First-principles data

amorphous multicomponent oxide with In, Ga and Zn cations in a mole ratio of 1:2:1, Ga atom (bonded to 4 O; to 5 O without the defect; 3.90 Å from the defect) at an O vacancy (charge 0; the missing O was bonded to 1 In and 3 Ga; nearest metals Ga at 1.4 Å, In at 2.0 Å, Ga at 2.3 Å, Ga at 2.6 Å and Ga at 3.5 Å)
functional: r²SCAN
remark: not checked against measurements; a learned potential made the glass; with the core hole its sign may differ
initial-state Ga 1s core-level binding energy shift relative to the Ga average in the defect-free film: 0.51 eV
initial-state chemical shift of the Ga 1s XPS binding energy from the same atom's defect-free value: 0.46 eV

cleavage of SiH3CH3* into SiH2CH3* and H* on the (100) face of Co/Si-terminated CoSi predosed with 0.6 iPr-dad per square nanometre, 1.56 nm² cell, iPr-dad: 1,4-diisopropyl-1,4-diazabutadiene
functional: harmonic transition-state theory on r²SCAN+rVV10//rev-vdW-DF2
remark: the same calculation in rev-vdW-DF2 missed its lab check on clean surfaces' barriers; the energy of spin polarization is rev-vdW-DF2's; an adsorbed state may be short-lived; it may split as it lands; the slab's lower magnetic state isn't used
log10(kf/s⁻¹) at 200 °C: 11.0
log10(kf/s⁻¹) at 300 °C: 11.4
log10(kf/s⁻¹) at 400 °C: 11.7

4H-silicon carbide, Nb_C defect, polytype 4H, site C(k), defect charge +1, Nb off-site after relaxation
functional: HSE06 (partly with r²SCAN force constants) + T-matrix
remark: not checked against measurements; the defect's scattering is probably a little low; a charged defect's resonance can depend on the cell's size; from a small supercell, whose images affect the defect strongly
ν_res, lowest resonant scattering frequency of phonons, sharp or broad, from phase shifts: 4.2 THz

surface step Co(CO)3(NO)(ads) → Co(CO)3(ads) + NO(ads) on Al/Co-terminated CoAl(110) with a preadsorbed C2H5 coverage of 3.3 nm⁻², supercell area of 0.91 nm²
functional: harmonic transition-state theory on r²SCAN+rVV10//rev-vdW-DF2
remark: the same calculation in rev-vdW-DF2 missed its lab check on clean surfaces' barriers; the barrier may be too high, as the path starts above the reactants' lowest state; the energy of spin polarization is rev-vdW-DF2's; the program warned about an electronic state; the slab's lower magnetic state isn't used; may be too fast, as any rise to the separated fragments isn't counted
base-10 logarithm of the reaction probability per incident gas molecule at 300 °C, if not blocked by the layer: 0.0

HBr-covered GaN(10-10) (3.0 HBr/nm², initially bare), 0.99 nm² supercell
functional: r²SCAN+rVV10
valence band maximum of the slab's upper half relative to vacuum: -6.86 eV
conduction band edge of the slab's upper half on the absolute (vacuum) scale: -3.97 eV

titanium disilicide (space group #63), Ge_Si defect, energetically preferred site among the inequivalent ones
functional: r²SCAN
remark: not checked against measurements
dissolution energy of Ge with elemental bulk Ge and Si as reference states: 0.32 eV

the reaction AlH2Br* → AlHBr* + H* on Al-terminated D023-ZrAl3(110)
functional: harmonic transition-state theory on r²SCAN+rVV10//rev-vdW-DF2
remark: the same calculation in rev-vdW-DF2 missed its lab check on barriers
log10(kf/s⁻¹) at 200 °C: 9.4
log10(kf/s⁻¹) at 300 °C: 10.1
log10(kf/s⁻¹) at 400 °C: 10.6
log10(k_rev/s⁻¹) at 300 °C, per site at unit coverages: 11.6
log10 of the probability of reaction per surface impingement from the gas at 300 °C: 0.0

TiN(001)/a-Al2O3/TiN(001) stack, N atom (bonded to 6 Ti at 2.10 to 2.12 Å; 3.0 Å from the defect's centre; 2.1 Å into the electrode from the electrode's other outer plane) at O on N's site (4.2 Å into the electrode from the electrode's outer plane) in a stack
functional: LAK ΔSCF on r²SCAN geometries
remark: atoms' shifts narrowly missed their lab check; one small model of the interface; the stack has a lower, rebuilt form
Fermi-level-referenced N 1s binding energy (calibrated with one measured line): 397.28 eV
N 1s BE shift vs. the mean BE inside the defect-free electrode: 0.22 eV

silicon at the Σ13 (431) symmetric tilt boundary about the [-111] axis in fcc copper, substitutional (Cu replaced), solute loading 3.07 atoms per nm²
functional: r²SCAN
shortest Si–Cu interatomic distance: 2.26 Å
q_Bader(Si solute): 0.21 e
increase in normal expansion over the pure, solute-free grain boundary: 0.02 Å

H-Si(100) surface (2×1, 1 H on each dimer atom), etch step H2O2(g) → H2O (near the surface, with no covalent bond to it) + O (on the site's neighbour Si and a further Si), with the surface's Si-Si parted (the first reaction of H2O2 near the Si-Si back bond of (*Si)2(*SiH)SiH; biaxially strained by -2%), cell area 1.14 nm²
functional: r²SCAN+rVV10
remark: a structure isn't fully relaxed
change in outward dipole moment per cell from the initial surface to the adsorbed products: -0.38 e Å

Pd in place of one Ni atom 0.7 Å below the Ni-terminated δ-Ni2Si(100) surface, axes b < a < c
functional: RPBE on rescaled rev-vdW-DF2 geometries
remark: the same calculation in rev-vdW-DF2 missed its lab check on pure metals
ΔE_seg (this site minus the equivalent site at 3.8 Å depth): -0.52 eV

the reaction H2O* → OH* + H* on Mo(110) precovered with 3.6 PF3 per nm², 1.12 nm² cell
functional: optB88-vdW//rev-vdW-DF2
remark: the same calculation in rev-vdW-DF2 missed its lab check on clean surfaces' barriers; any barrier to entering the layer is left out
saddle-point energy with respect to the gaseous reactant: -0.57 eV

the gas-phase protolysis Ru(Me-amd)2(CO)2 + HI → Ru(Me-amd)I(CO)2 + HMe-amd, HMe-amd: N,N'-dimethylacetamidine, Me-amd: N,N'-dimethylacetamidinate
functional: PW6B95-D3(BJ)//ωB97X-D3(BJ) (ωB97X-V for some structures)
remark: the same calculation in ωB97M-V missed its lab check on transition metals' reaction enthalpies
ΔHr(T = 298 K): -12.5 kJ mol⁻¹

(Mg, W):HfO2, antipolar orthorhombic Pbca, Mg/(all cations) = 3.12%, W/(all cations) = 3.12%, fully relaxed Hf30MgWO64 supercell, one special quasi-random structure
functional: r²SCAN+rVV10
mean Bader charge on Mg atoms: 1.78 e
mean Bader charge on Hf atoms: 2.73 e
mean Bader charge on W atoms: 3.14 e
mean Bader charge on O atoms: -1.36 e

clean Ag(111) single-crystal surface, ordered monolayer of the thiol C11H24OS (R-SH → RS* + ½ H2, R = 11-hydroxyundecyl), 3.97 molecules/nm², 2 per cell
functional: rev-vdW-DF2
remark: not checked against measurements
φ (uncoated substrate): 4.80 eV

H-Ge(100) surface (2×1, 1 H on each dimer atom), etch step Br2(g) → Br (held as an anion, near the surface but with no covalent bond to it) + Br (on a further Ge and a further Ge), with the surface's Ge-Ge parted (the first reaction of Br2 near the Ge-Ge back bond of (*Ge)2GeBr2; once the site has reacted with 1 HBr), cell area 1.28 nm²
functional: r²SCAN+rVV10
remark: this method missed its lab check on barriers; another bond may react more easily
activation barrier relative to the adsorbed reactants: 0.41 eV
saddle-point energy relative to the separated-reactant asymptote: -0.06 eV
activation energy of the reverse reaction: 0.70 eV
largest energy rise from any state to a later one on the reaction profile (overall barrier): 0.41 eV

a-In-Zn-O (cation ratio In:Zn = 1:3), O atom (bonded to 3 In and 1 Zn at 1.95 to 2.32 Å), quenched structure 7, no defects
functional: r²SCAN with semicore states
remark: such values missed their lab check; a learned potential made the glass
C_Q (e²qQ/h) of ¹⁷O: 2.13 MHz

dissociation of adsorbed NH3 into adsorbed NH2 and H on CH3-precovered Ru(0001) (6.9 CH3 per nm²), supercell area of 1.02 nm²
functional: harmonic transition-state theory on r²SCAN+rVV10//rev-vdW-DF2
remark: the same calculation in rev-vdW-DF2 missed its lab check on clean surfaces' barriers
log10(kf/s⁻¹) at 200 °C: 2.7
log10(kf/s⁻¹) at 300 °C: 4.6
log10(kf/s⁻¹) at 400 °C: 5.9
log10(k_rev/s⁻¹) at 300 °C, per site at unit coverages: 5.6
base-10 logarithm of the reaction probability per incident gas molecule at 300 °C, if not blocked by the layer: -4.1

AlN(0001), with three F for every four top Al atoms, reaction Al* + F* + Si(CH3)3(OCH3)(g) → Al(OCH3)* + SiF(CH3)3(g) at a top Al atom (originally bonded to 3 N and 3 F), 1.33 nm² cell
functional: r²SCAN+rVV10
remark: not checked against measurements; the polar slab has an unscreened field
reaction energy of the ligand's uptake: -0.75 eV

a 3-atom Fe cluster on β-Si3N4(10-10) with 4.5 NH2 and 4.5 NH per nm², lowest heaped or upright form
functional: r²SCAN+rVV10
remark: may include a change of the surface itself
shortest Fe-Fe bond length in the cluster: 2.20 Å
d_min to surface N: 2.10 Å
net atomic charge summed over the cluster, Bader method: 0.09 e
cluster-projected net spin moment, Hirshfeld scheme: 9.8 μ_B
energy to detach the cluster from the support with its shape held frozen (positive if bound): 2.45 eV

a-In-Ga-O (cation ratio In:Ga = 1:2), In atom (bonded to 6 O; 3.91 Å from the defect) at interstitial H (charge -1; as a hydroxyl; nearest metals Ga at 2.4 Å, Ga at 2.5 Å, Ga at 2.5 Å, In at 2.9 Å and Ga at 3.2 Å)
functional: HSE06 on r²SCAN geometries
remark: such values missed their lab check, which had only other elements; a learned potential made the glass; metals trap two of the electrons, and in HSE06 such forms are almost never as stable as charge +1
¹¹⁵In NMR quadrupolar coupling parameter C_Q: -167 MHz

a-In-Zn-O (cation ratio In:Zn = 2:1), O atom (neighbours Zn at 1.92 Å (which has 4 O), In at 2.05 Å (5 O), In at 2.07 Å (6 O); 3.07 Å from the defect) at interstitial H (charge -1; as H on metal; nearest metals In at 1.8 Å, In at 2.0 Å, Zn at 2.9 Å, Zn at 3.1 Å and In at 3.4 Å)
functional: r²SCAN
remark: not checked against measurements; a learned potential made the glass; usually not the lowest form at this charge; without the cell's charged background, about 0.2 eV higher per unit of positive charge; with the core hole its sign may differ
initial-state O 1s core-level binding energy shift relative to the O average in the defect-free film: -0.72 eV
initial-state chemical shift of the O 1s XPS binding energy from the same atom's defect-free value: -0.52 eV

atomic H adsorbed on Al/Ni-terminated NiAl(110) precovered with 2.4 dmap per nm², 1.64 nm² cell, dmap: 1-dimethylamino-2-propoxide
functional: RPBE//rev-vdW-DF2
remark: the same calculation in rev-vdW-DF2 missed its lab check on clean surfaces; the layer rearranges into a lower form than its reference; the clean surface's cell may differ in width
ΔΔE_ads vs. clean surface (positive = weaker binding): 0.00 eV

formation of CH2OH* and H* from CH3OH* on the Ir(111) slab with Cp preadsorbed at a surface density of 1.9 nm⁻², supercell area of 1.61 nm²
functional: r²SCAN+rVV10//rev-vdW-DF2
remark: the same calculation in rev-vdW-DF2 missed its lab check on clean surfaces' barriers; the layer has a lower arrangement that the search missed
activation energy from the adsorbed reactant: 0.66 eV
reverse reaction barrier with respect to separately adsorbed products: 1.09 eV

zircon (ZrSiO4), Au_Zr defect
functional: G0W0@r²SCAN + r²SCAN relaxation energies
remark: spin-orbit coupling matters here, and is left out; less sure for a partly filled d or f shell; the host's gap may be too narrow; not converged with the cell's size; not checked against measurements
(0/+) donor level above the valence band: 0.90 eV
(2−/−) double acceptor level above the valence band: 2.85 eV
(3−/2−) triple acceptor level above the valence band: 5.26 eV

the gas-phase protolysis AlH(CH3)Cl + HCl → AlHCl2 + CH4
functional: transition-state theory with Eckart tunneling on PW6B95-D3(BJ)//ωB97X-D3(BJ)
remark: the same calculation in ωB97M-V missed its lab check on rates
log10 of the high-pressure-limit rate constant (cm³ molecule⁻¹ s⁻¹) at 100 °C: -14.4
log10 of the high-pressure-limit rate constant (cm³ molecule⁻¹ s⁻¹) at 200 °C: -14.1
log10 of the high-pressure-limit rate constant (cm³ molecule⁻¹ s⁻¹) at 300 °C: -13.9
log10 of the high-pressure-limit rate constant (cm³ molecule⁻¹ s⁻¹) at 400 °C: -13.7

gaseous Hf(OMe)4(PMe3), name: tetramethoxo(trimethylphosphine)hafnium
functional: ωB97M-V//ωB97X-D3(BJ)
cation energy change on optimisation from the neutral molecule's geometry: -1.21 eV

amorphous In-Ga-Zn oxide (In:Ga:Zn = 2:1:1), In atom (bonded to 6 O; 3.21 Å from the defect) at an O vacancy holding two H (charge +2; as one H on metal and a hydroxyl; the missing O was bonded to 1 In, 2 Ga and 1 Zn; nearest metals Ga at 1.7 Å, Zn at 2.0 Å, In at 2.2 Å, Ga at 2.9 Å and In at 3.8 Å)
functional: LAK on r²SCAN geometries
remark: such values missed their lab check, which had only other elements; a learned potential made the glass
¹¹⁵In NMR quadrupolar coupling parameter C_Q: 96 MHz

IrAl3 (space group #194), freestanding [0001]-oriented nanowire, 0.82 nm in diameter,, 27 atoms per unit cell, composition Al20Ir7
functional: r²SCAN
fraction of bulk bonds broken in the ideal cut (bond cutoff 3.06 Å): 31 %
fraction of undercoordinated atoms in the ideal bulk-cut structure: 81 %

gaseous SeMe(OSiMe3)⁻, doublet, anion of: methyl(trimethylsiloxo)selenium
functional: ωB97X-D3(BJ)
Se–C interatomic distance (central atom to ligand): 1.937 Å
distance between Se and O: 2.456 Å
bond angle ∠(C–Se–O): 81 deg

single chromium atom on the (0001) face of osmium
functional: r²SCAN+rVV10
remark: this method missed its lab check on metal adatoms; functionals disagree on its spin
adatom adsorption energy E_ads (gas-phase atom as zero, negative if bound): -3.461 eV

hydrogenated amorphous silicon, with 10% H (modelled as H12Si108), reaction Si-H + HCl → Si-Cl + H2 of one molecule with one Si-H bond, at one 1.49 Å bond picked for a low transition state, with the attacked Si bonded to H at 1.49, Si at 2.34, Si at 2.36 and Si at 2.37 Å, and the leaving H to 1 Si
functional: r²SCAN+rVV10
remark: a learned potential made the glass; other bonds change too; some cells of the glass have a lower form; the highest of 3 saddles; a higher saddle may lie on the way
zero-point energy correction to the transition-state energy relative to the free gas and the empty glass: -0.01 eV